First-principles data

MgZn2O3 (#25), point defect v_O^{×} (site 4 of 4), 24-atom supercell, referenced to the pure elements by r2SCAN meta-GGA => defect formation enthalpy ΔHf 5.23 eV
GaAlAs2 (#156), point defect Pb_Ga (site 2 of 3), 1 in every 9 substituted by DFT (PBEsol) => calculated widest DOS gap near the Fermi level EF 0.310 eV, calculated occupied-unoccupied gap 0.000 eV
TiMo (#65), (100) surface plane, 6.3 Å thick by optB86b-vdW (remark: doubtful: it includes the strain energy of another functional's geometry) => surface energy γ 2.85 J/m^2
Zr4CdAlC2 (P-6m2), Zn substituting for Al, under -0.75% of biaxial strain in the (0001) plane, 1 in 4 by DFT (PBE) => density of states within about 0.4 eV of the Fermi energy 0.591 states/eV per atom
Rb (Im-3m), Ba substituting for Rb, 1 in 32 by DFT (PBEsol) => density of states within about 0.4 eV of the Fermi energy 0.956 states/eV per atom
MnFe2Co (#44) by PET-OMat-S (machine-learned potential) => polycrystalline shear modulus in the Voigt-Reuss-Hill approximation 83.25 GPa, modulus of elasticity (Hill average) 208.5 GPa
CaF2-type NiSi2, (111) surface plane, 9.4 Å thick by LDA (VWN) (remark: doubtful: it includes the strain energy of another functional's geometry) => surface energy γ 1.28 J/m^2
beta-FeB (Pnma), (001) surface, 8.0 Å film by DFT (PBE) => magnetic moment 0.89 μB/atom
tetragonal rutile SnO2, (001) surface plane, 9.6 Å thick by PW91 => IP 6.63 eV; vs lab value: SnO2 (P42/mnm): ionisation energy = 7.9 eV
Ga2AlAsSb2 (#44), (010) surface plane, 4.3 Å thick by DFT (PBE) => electron affinity 3.85 eV
Bi4Sb4Se3S3Te6 (#6) by PET-OMAD-S+D3(BJ) (machine-learned potential) => incompressibility 48 GPa
AgCu5Sn2 (Amm2) by PET-OMat-S (machine-learned potential) => polycrystalline shear modulus in the Voigt-Reuss-Hill approximation 29.89 GPa, modulus of elasticity (Hill average) 81.33 GPa
YNi2B2C (#139), point defect v_Ni^{×}, 30-atom supercell, referenced to the pure elements by SevenNet-0 (machine-learned potential) => defect formation enthalpy ΔHf 1.56 eV
FeGa (#221), point defect Pb_Ga, 1 in every 16 substituted by DFT (PBEsol) (remark: doubtful) => total spin magnetic moment of the cell 9.182 μ_B
Ge5SiN8 (#166), point defect Al_Ge (4-fold site), 1 in every 10 substituted by MACE-MPA-0 (machine-learned potential) => energy of substitution -2.60 eV
CdHgSTe (#160), point defect Cu_Cd, 1 in every 7 substituted by DFT-LDA => energy of substitution 0.93 eV
K2MgMnF6 (#12), (110) surface plane, 9.3 Å thick by DFT (PBE) (remark: doubtful: the cells may differ in a second way, such as a distortion that only some of them made, so their differences needn't come from the stated change) => surface energy γ 0.29 J/m^2
CoNiB (#46) by DFT (PBEsol) => atomic volume 8.4 A^3/atom
MgCdS2O8 (#38) by r2SCAN meta-GGA => atomic volume 11.8 A^3/atom
ZrPtSi2 (#51) by WC => density of states within about 0.4 eV of the Fermi energy 0.519 states/eV per atom
MgAl2O4 spinel (Fd-3m) by DFT (PBE) => highest Γ-point phonon frequency of the simulation cell 735.4 cm-1
wurtzite CdO (P63mc), neutral Xe interstitial, 36-atom cell by r2SCAN meta-GGA => largest host-atom relaxation distance 1.587 Å
Ba3SrNb2O9 (#164), point defect Ge_Nb, 1 in every 4 substituted by DFT (PBE) => energy of substitution 6.15 eV
MgAl7 (#187) by MEAM (force field) => polycrystalline shear modulus in the Voigt-Reuss-Hill approximation 27.90 GPa, modulus of elasticity (Hill average) 73.72 GPa, highest Γ-point phonon frequency of the simulation cell 321.3 cm-1, ΔE_mix vs. P63/mmc Mg and P63/mmc Al 4.548 meV per atom, ν (Hill average) 0.321, polycrystalline longitudinal sound velocity 6.452 km/s
cubic double perovskite Sr2AlTaO6, point defect Li_i^{×}, 40-atom supercell, referenced to the pure elements by vdW-DF-cx (remark: doubtful: it includes the strain energy of another functional's geometry) => defect formation enthalpy ΔHf 2.97 eV
Ti2N2O (Cmc21), (010) surface, 6.0 Å film by DFT (PBEsol) => electron affinity 2.66 eV
Cd3Se2Te (#186), (10-10) surface plane, 7.6 Å thick by HSE06@PBE => calculated lowest direct bandgap 1.758 eV
Al2S3 (#9), point defect v_Al^{×} (site 2 of 2), calculated in a cell of 30 atoms by r2SCAN meta-GGA => total spin magnetic moment of the cell 1 μ_B, highest spin moment of any atom 0.215 μ_B
h-MgO (P63/mmc), (11-20) surface, 8.7 Å film by DFT (PBEsol) => electron affinity 2.26 eV; vs lab value: MgO (Fm-3m): electron affinity = 1 eV
LiC6 (Cmmm) by DFT (PBEsol) => unit-cell parameter a 4.312 Å, cell length b 7.471 Å, cell length c 3.657 Å
TaWSe4 (#187), point defect v_W^{×}, calculated in a cell of 24 atoms by PBE+D3(BJ) => density of states within about 0.4 eV of the Fermi energy 0.669 states/eV per atom
NbS2, two-dimensional crystal by DFT (PBE) => work function Φ 6.03 eV